First-principles data

r2SCAN+rVV10 predicts that a (101) slab of BiY₅Te₅ in C2/m (terminated by BiY5Te5 over BiY5Te5) has a mean tensile surface stress (τ11 + τ22)/2 of 1.0 N/m.